Cu2ScGaO4 (P-3m1) by r2SCAN0 => computed band gap E_g 3.27 eV